Computed values

According to r2SCAN on HSE06 geometries, Au replacing Al in wurtzite AlN (space group P6$_{3}$mc) (charge 0, spin 1, about C1 symmetry, nucleus: Al with 4 N at 1.87 to 1.90 Å, 3.14 Å from the atom with the most spin) has a ²⁷Al quadrupolar coupling constant of 3.02 MHz and a Voronoi spin population of the atom of 0.001 electrons.